Task: estimate the r²SCAN molecular dynamics result for the recoil ejection of Ga from the surface of (110) face of GaAs with no adsorbed species (one trajectory, Ga atom with 3 Ga-As bonds to the surface, 0.66 Å down from the highest atom, given 6.752 eV at 25° from the outward surface normal, random unshadowed azimuth, cell area 1.35 nm², T = 0 K).
Answer: instantaneous restoring force experienced by Ga at time 13.66 fs 2.23 eV/Å, instantaneous restoring force experienced by Ga at time 27.91 fs 2.28 eV/Å, instantaneous restoring force experienced by Ga at time 44.15 fs 0.99 eV/Å, instantaneous restoring force experienced by Ga at time 61.7 fs 0.74 eV/Å, instantaneous restoring force experienced by Ga at time 80.5 fs 0.91 eV/Å and instantaneous restoring force experienced by Ga at time 104.86 fs 0.87 eV/Å